Calculated properties

Compound & Symmetry & Theory & Remark & Highest zone-center phonon [cm⁻¹] \\
\hline
Mo3Ru3AgAl & Pmm2 & MACE-MPA-0 (machine-learned potential) & without LO-TO splitting & 299 \\